First-principles data

Calculations on a neutral Sc vacancy (V_Sc) in Sc6Al2N (space group No. 225) (36-atom cell, from the pure elements) with HSE06 (remark: doubtful: it includes the strain energy of another functional's geometry) yield a defect formation enthalpy ΔHf of 1.6 eV.